DFT results

When Zr5C2N3 (C2/m) is calculated with DFT (PBEsol), the volume is 12.2 Å3/atom.